compound; space group; case; functional; result
LaAs2P3; P2_1/m; -; hybrid DFT (HSE06); "computed minimum direct energy gap 0.78 eV; computed electronic band gap Eg with SOC included 0.09 eV"
Mn5FeCo6; Cmmm; (132) surface; DFT (r2SCAN); surface energy γ 2.45 J/m²
nitrate of potash; Pmmn; -; r²SCAN+rVV10; net magnetization 0.00 μ_B/atom
BaHfN2 (001); P4/nmm; -; band alignment in G0W0 (on r²SCAN's bands); "quasiparticle ionisation energy (IE) from G_0W_0 2.91 eV; G0W0 electron affinity of the most stable surface 0.43 eV"
YScGa3; Cmcm; -; DFT (r2SCAN); net magnetization 0.00 μ_B/atom
Tc2P; Pnma; -; DFT (r2SCAN); volume 13.3 Å³ per atom
LiZn2F5; Cmcm; -; DFT (r2SCAN); net magnetization 0.00 μ_B/atom
Pt5Ga3 (111); Pmma; -; DFT (r2SCAN); surface energy γ 1.38 J/m²